First-principles data

Within HSE06 on r²SCAN geometries, a Ga atom (bonded to 5 O; 3.36 Å from the defect) at an O vacancy (charge +2; the missing O was bonded to 1 In, 1 Ga and 2 Zn; nearest metals Zn at 2.1 Å, Zn at 2.3 Å, In at 2.5 Å, Zn at 3.0 Å and Ga at 3.1 Å) in amorphous InGaZnO4 quenched at 3 K/ps (remark: such values missed their lab check; a learned potential made the glass; includes a lasting rearrangement of the glass) is found to have a quadrupole coupling C_Q of ⁷¹Ga of -6.6 MHz.